Simulation summary

wurtzite-structure Al$_{0.75}$Sc$_{0.25}$N with 6.25% cation-site occupancy by hafnium and 2.08% charge-compensating metal-site vacancies ((0001) thin film under -2% biaxial strain, one quasirandom Al$_{32}$Sc$_{12}$Hf$_{3}$N$_{48}$ supercell) was studied in r2SCAN+rVV10, where its mean Bader net atomic charge on aluminum equals 2.50 e, its mean Bader net atomic charge on scandium equals 1.88 e, its mean Bader net atomic charge on hafnium equals 2.35 e and its mean Bader net atomic charge on nitrogen equals -2.28 e.

Ge on La's site in hexagonal La2O3 (space group P-3m1) (charge +1) was studied in r2SCAN, where its ⟨q$_{Bader}$⟩ over 4 O atoms at 1.8 Å from the defect centre equals -1.35 e, its ⟨q$_{Bader}$⟩ over 3 La atoms at 3.4 Å from the defect centre equals 2.10 e, its ⟨q$_{Bader}$⟩ over 3 O atoms at 3.6 Å from the defect centre equals -1.41 e and its ⟨q$_{Bader}$⟩ over 5 La atoms at 4.0 Å from the defect centre equals 2.12 e.

Within r2SCAN+rVV10//rev-vdW-DF2, the surface reaction NH* + O* → OH* + N* on the Si-terminated tetragonal WSi$_{2}$(112) surface (remark: not checked against measurements; the surface itself rearranges) is found to have a ΔE$_{rxn}$ (species adsorbed separately) of 0.05 eV.

a lone Zn ad-atom directly on TiN(100), with no layer in between was studied in transition-state theory on r2SCAN+rVV10 (remark: this method missed its lab check on barriers; the program warned about an electronic state; only a scale, as the barrier is under 3 kT), where its single-path hopping rate in the most favorable direction at 25 °C equals 2e+11 s⁻¹, its single-path hopping rate in the most favorable direction at 100 °C equals 2.6e+11 s⁻¹, its single-path hopping rate in the most favorable direction at 250 °C equals 3.6e+11 s⁻¹ and its single-path hopping rate in the most favorable direction at 400 °C equals 4.2e+11 s⁻¹.

the gas-phase fragmentation of precursor ion MoF$_{2}$(OH)⁺ to product ion MoF$_{2}$⁺ and neutral OH was studied in ωB97M-V//ωB97X-D3(BJ) (remark: not checked against measurements), where its ΔE of dissociation at 0 K equals 4.41 eV.

polar orthorhombic (Pca21) Hf$_{0.5}$Zr$_{0.5}$O$_{2}$ ((001) epitaxial film, biaxial strain of 0%, alloy modelled by one Hf$_{16}$Zr$_{16}$O$_{64}$ SQS, spatially uniform switching where the spacer layers turn polar and the polar layers turn into spacers) was studied in LDA (remark: the same calculation in r2SCAN+rVV10 missed its lab check; real films switch at far lower fields), where its intrinsic coercive field for forward switching, from the steepest slope of the energy path equals 14.7 MV/cm and its intrinsic E$_{c}$ from the steepest slope of the path (backward) equals 14.7 MV/cm.

Within LAK on r2SCAN geometries, an O atom (bonded to 2 In, 1 Ga and 1 Zn; 3.53 Å from the defect) at interstitial H (charge +1; as a hydroxyl; nearest metals Zn at 2.3 Å, Ga at 2.4 Å, Zn at 2.7 Å, In at 2.8 Å and Ga at 2.9 Å) in amorphous multicomponent oxide with In, Ga and Zn cations in a mole ratio of 3:1:2 (remark: such values missed their lab check; a learned potential made the glass) is found to have a nuclear quadrupole coupling constant C_Q of ¹⁷O of 1.94 MHz.

Within B2GP-PLYP-D3(BJ)//ωB97X-D3(BJ), the gas-phase dissociative electron attachment e⁻ + AlMe3(PH3) → AlMe3⁻ + PH3 (remark: not checked against measurements) is found to have a thermodynamic energy threshold E$_{thr}$ at 0 K of 0.56 eV.

Within r2SCAN+rVV10, a C atom (bonded to 3 H and N; one of 3 alike) of intact adsorbed NMe3 on pristine Cu(111) (coverage 1.14 × 10¹⁴ cm⁻²) is found to have a shortest C–H bond length of 1.09 Å, a largest bonded C–H distance of 1.10 Å, a C-N bond distance of 1.47 Å and a Δz above the uppermost heavy atom of the adsorbate-free surface of 2.9 Å.

Within detailed balance with unit sticking on rev-vdW-DF2, SiI$_{3}$N(CH$_{3}$)$_{2}$ adsorbed on C54-TiSi$_{2}$(111) with Si termination (remark: this method missed its lab check on binding energies) is found to have a base-10 logarithm of the desorption rate constant in s⁻¹ at 200 °C of 9.5, a base-10 logarithm of the desorption rate constant in s⁻¹ at 300 °C of 11.0 and a base-10 logarithm of the desorption rate constant in s⁻¹ at 400 °C of 12.0.

Within PBE0-D3(BJ)//ωB97X-D3(BJ), the gas-phase ion-pair formation e⁻ + CoOCl2 → CoCl2⁺ + O⁻ + e⁻ (remark: not checked against measurements) is found to have a thermodynamic energy threshold E$_{thr}$ at 0 K of 10.69 eV.

the fifth intermediate in the aqueous cleavage of the Si-N bond of Si(NH2)3-NHSi(CH3)3 (a cluster model of SiCN) by HF with H3O⁺ (3 further explicit waters, etchant at 1 mol/L, its parts already together, associative path; at this point: adduct) was studied in B3LYP-D4/C-PCM, where its r(Si–N_leaving) equals 1.962 Å.

oxidation by aqueous ClO⁻ of the Ge–Ge bond in germanium modeled as a GeH$_{2}$(GeH$_{3}$)–GeH$_{3}$ cluster (etchant conc. 1 M, single-step oxidation, 3 added explicit H₂O) was studied in r2SCAN-D4/SMD//B3LYP-D4 (remark: this method missed its lab check; ωB97M-V's barriers for Ge and SiGe are far above those from measured etch rates), where its effective activation Gibbs energy at 25 °C (maximum rise above the lowest preceding minimum, reactants included) equals 83.7 kJ mol⁻¹ and its decadic logarithm of the Eyring–Polanyi rate per bond in s⁻¹ at 25 °C with etchant at 1 mol dm⁻³ equals -1.9.

Within HSE06 ΔSCF on r2SCAN+rVV10 geometries, a C atom (in C4HF5; bonded to 2 F and C, and to N of the surface) of reacted hexafluorobutadiene (split into C4HF5 (with H from the slab, on N) and F (with no bond to the surface)) on AlN(0001) with 75% NH$_{2}$ and 25% NH$_{3}$ on the top-layer Al sites (coverage 1.00 × 10¹⁴ cm⁻²) (remark: not checked against measurements; the slab has an unscreened polarization field; other products may be lower) is found to have a C 1s core-level shift with respect to C bound to 2 F and another C in gaseous C$_{4}$F$_{6}$ of -2.18 eV.

Within rev-vdW-DF2//r2SCAN+rVV10, the reaction Ga* + 3 F* + 2 Hacac(g) → Ga vacancy + GaF(acac)2(g) + 2 HF(g) at a top Ga atom (originally bonded to 5 F) on five-coordinate site of GaF$_{3}$(01$\bar{1}$2) (lateral cell area of 2.01 nm²) (remark: r2SCAN+rVV10 missed its lab check on which materials etch) is found to have an energy change of the overall reaction per etched atom of 2.89 eV.

Within RPBE on r2SCAN geometries, Co diffusing by the vacancy mechanism in Nb$_{4}$N$_{3}$ (space group I4/mmm, tetragonal) (replacing niobium, with a niobium-site vacancy as its partner) (remark: not checked against measurements) is found to have a binding energy of the solute–vacancy pair (positive values mean binding) of 0.11 eV.

Within transition-state theory on r2SCAN+rVV10, the reaction MoOF4 → MoF4* + O* at a full inhibitor layer of butanethiol (bound by BuSH → C4H9* + S* + ½ H2; 2.7 per nm²), less one molecule per cell, on bare W(110) surface (in-plane cell area 1.48 nm², pressure of the gas 10 Pa) (remark: not checked against measurements; with estimated vibrations) is found to have a log10 of the prefactor of the reaction from the adsorbed state in s⁻¹ at 400 °C of 13.2 and a common logarithm of the forward reaction rate coefficient (per second, from the adsorbed state) at 400 °C of 12.3.

Within optB88-vdW//rev-vdW-DF2, the reaction Al(CH3CH(CH2)CH3)F* → AlF* + CH3CH(CH2)CH3* on Al-terminated γ-TiAl(110) (remark: this method puts whole depositions too far uphill) is found to have a ΔE$_{rxn}$ (species adsorbed separately) of 0.57 eV.

Si on In's site next to interstitial H in CuAu-I ordered InGaAs2 (space group P-4m2) (an ordered alloy, in its lowest form at each charge) was studied in r2SCAN (remark: not checked against measurements), where its V$_{rel}$ (q = 0) equals -11.8 Å³, its strain derivative of the formation energy in charge state 0 under tensile biaxial strain in the (001) plane equals 44 meV/%, its minimum strain derivative of the defect formation energy over orientations, uniaxial tension along [100] of the tetragonal cell, charge state 0 equals 18 meV/% and its max. dE_f/dε over orientations (uniaxial stress ∥ [100], tetragonal cell, tensile ε > 0, q = 0) equals 26 meV/%.

the reaction Al(CH3)2* + RhCl(CO)2* → Al(CH3)2Cl* + Rh(CO)2* on Rh(111) was studied in optB88-vdW//rev-vdW-DF2 (remark: this method puts whole depositions too far uphill), where its ΔE$_{rxn}$ (species adsorbed separately) equals 0.09 eV.

Within RPBE//PBE0-D3(BJ), the gas-phase reaction CH2CHCHCH2 → CH2CCCH2 + H2 (remark: the same calculation in ωB97M-V missed its lab check on main-group barriers) is found to have a single-step activation enthalpy at 298 K of 427.7 kJ mol⁻¹.

amorphous In$_{2}$O$_{3}$ containing an Cl_i defect (E$_{F}$ at the CBM, referenced to ½Cl$_{2}$) was studied in HSE06 (relaxed in HSE06) (remark: a learned potential made the glass; not checked against measurements), where its SD of E$_{form}$ over sites (charge state -1) equals 0.45 eV.

An O atom (neighbours Ga at 1.87 Å (which has 4 O), Ga at 2.00 Å (4 O), In at 2.32 Å (6 O), In at 2.39 Å (5 O); 2.94 Å from the defect) at an O vacancy (charge +1; the missing O was bonded to 1 In and 2 Ga; nearest metals In at 2.0 Å, Ga at 2.0 Å, Ga at 3.1 Å, Ga at 3.1 Å and Ga at 3.5 Å) in amorphous InGaO_x (In/Ga = 1/5) was studied in r2SCAN (remark: not checked against measurements; a learned potential made the glass; this form is never the stable one in HSE06), where its A$_{iso}$(¹⁷O) equals -95.0 MHz, its smallest-magnitude principal component of the oxygen-17 hyperfine interaction equals -83.0 MHz, its principal ¹⁷O HFCC (middle in magnitude) equals -84.0 MHz and its largest-magnitude principal component of the oxygen-17 hyperfine interaction equals -117 MHz.

Within rev-vdW-DF2, molybdenum cluster (n = 4) on a bare GaN(10$\bar{1}$0) substrate (lowest-energy structure found, unreacted with the surface) (remark: the same calculation in r2SCAN+rVV10 missed its lab check; rests on an intact structure that is metastable against reacting with the surface) is found to have an E$_{b}$ = [n E$_{adatom}$/slab − E$_{cluster}$/slab − (n − 1) E$_{slab}$]/n of 1.33 eV, an energy required to detach a single atom from the cluster onto the bare surface as an isolated adatom of 1.93 eV, a formation energy per atom with respect to bulk metal of 2.09 eV, an E$_{b}$/n relative to isolated gas-phase atoms (positive = bound) of 4.66 eV and an energy to split into supported clusters of 2 and 2 atoms of 0.84 eV.

Within HSE06 + transition-state theory with a kT/h prefactor, a C dangling bond back-bonded to three Si atoms near the Al$_{2}$O$_{3}$/4H-SiC(0001) interface (1.0 Å into the 4H-SiC from interface 2, the C face, (000-1), of 4H-SiC against Al2O3, total charge 0, reaction: C-H → bare C + H in a nearby bond) (remark: one path at one site in one model; the atom ends bonded to another, not bare; the bonds that change differ from those named; the products have a lower arrangement; this method missed its lab check) is found to have a log10 of the reverse-reaction rate per second with zero-point vibrational energy correction, 125 °C of -3.4 and a log10 of the reverse-reaction rate per second with zero-point vibrational energy correction, 400 °C of 3.5.

CN on Co(0001) was studied in optB88-vdW//rev-vdW-DF2 (remark: the same calculation in rev-vdW-DF2 missed its lab check), where its formation energy relative to CH$_{4}$(g), NH$_{3}$(g) and H$_{2}$(g) equals 1.87 eV.

An In atom (bonded to 5 O at 2.08 to 2.21 Å) in amorphous In-Ga-Zn oxide (In:Ga:Zn = 10:1:1) (defect-free, quenched sample 1) was studied in LAK on r2SCAN geometries (remark: such values missed their lab check, which had only other elements; a learned potential made the glass), where its C_Q (e²qQ/h) of ¹¹⁵In equals -198 MHz.

Within transition-state theory on ωB97M-V//r2SCAN+rVV10, the reaction Ge-H* + HfCl4 → Ge-HfCl3* + HCl (ligand exchange on a hydrogen-ended surface) on Ge(100)-(2×1)-H with singly H-terminated dimer atoms (1.28 nm² slab cell) (remark: not checked against measurements; the products lie above the transition state) is found to have a log₁₀ of the rate of crossing the barrier from the gas, per free site, in s⁻¹, at p = 1 Torr and T = 100 °C of -12.8, a log₁₀ of the rate of crossing the barrier from the gas, per free site, in s⁻¹, at p = 1 Torr and T = 200 °C of -9.7, a log₁₀ of the rate of crossing the barrier from the gas, per free site, in s⁻¹, at p = 1 Torr and T = 300 °C of -7.7, a log₁₀ of the rate of crossing the barrier from the gas, per free site, in s⁻¹, at p = 1 Torr and T = 400 °C of -6.3, a log10 of the rate coefficient in s⁻¹ for crossing the barrier out of the adsorbed state at 100 °C of -9.5 and a log10 of the rate coefficient in s⁻¹ for crossing the barrier out of the adsorbed state at 200 °C of -4.7.

An O atom (in C5H8InO3; bonded to C and In; one of 2 alike) of the adsorbed product of the step O-In(acac)2* + H2O → O-In(OH)(acac)* + Hacac (earlier: In(acac)3 binds at O-H and loses acac as Hacac) on amorphous InGaZnO$_{4}$ surface at a coverage of 6.9 OH per nm² (coverage 0.86 × 10¹⁴ cm⁻²) was studied in r2SCAN ΔSCF on r2SCAN+rVV10 geometries (remark: its lab check passed, but had no case like this; one small patch, and a learned potential made the glass; the surface is metastable, as it has a lower form; the product may have lower forms), where its O 1s BE (vs. E$_{vac}$ of the adsorbate-free surface, one-point calibration to experiment) equals 536.64 eV, its binding energy offset of the oxygen 1s photoemission peak from the substrate's own peak equals 2.10 eV, its initial-state part of BE(O 1s) − BE(substrate O 1s) equals 1.12 eV and its final-state relaxation term in BE(O 1s) − BE(substrate O 1s) equals 0.98 eV.

Within r2SCAN+rVV10, the band of the antisymmetric Si-Cl stretch of Cl bonded to Si (mixed with the skeletal bend at Si bonded to three Cl and O; 2 modes per cell) at the reacting site after the step O-H* + SiCl4 → O-SiCl3* + HCl on hydroxylated α-Al$_{2}$O$_{3}$(0001) surface with 15.3 bridging OH groups per nm² (lateral cell size 1.4 nm²) (remark: such values missed their lab check in r2SCAN+rVV10; the product may have lower forms; less sure, as it couples to atoms that were held) is found to have an intensity-weighted mean harmonic frequency of 531 1/cm.

An O atom (in C5H9O2; bonded to C, and to Hf of the surface; one of 2 alike) of reacted tBuCOOH (split into C5H9O2 (on Hf) and H (on O)) on amorphous HfO$_{2}$ surface at a coverage of 6.7 OH per nm² (coverage 0.84 × 10¹⁴ cm⁻²) was studied in PBEsol ΔSCF on r2SCAN+rVV10 geometries (remark: not checked against measurements; one small patch, and a learned potential made the glass; other products may be lower), where its core-level O 1s binding-energy shift (relative to O bonded to C in gaseous tBuCOOH) equals -1.67 eV.

Within LAK with a full core hole on r2SCAN geometries, an O atom (neighbours Zn at 1.99 Å (which has 4 O), In at 2.05 Å (4 O), In at 2.12 Å (5 O), Zn at 2.12 Å (4 O); 3.0 Å from the defect) at an O vacancy (charge 0; the missing O was bonded to 1 In, 1 Ga and 1 Zn; nearest metals Ga at 1.6 Å, Zn at 1.6 Å, In at 2.0 Å, In at 3.5 Å and Ga at 3.6 Å) in amorphous In-Ga-Zn oxide (In:Ga:Zn = 2:1:2) (1 eV broadening, energy scale calibrated to ZnO's measured peak) (remark: such values missed their lab check; a learned potential made the glass) is found to have an oxygen K-edge photoabsorption onset (defined by σ reaching 0.25 Mb) of 531.05 eV, an E$_{centroid}$ (O K-edge XAS, 528–548 eV) of 538.86 eV, an O K-edge XAS peak position (1st of 2 peaks) of 533.5 eV and a photon energy of O K-edge absorption peak 2 of 2 of 540.2 eV.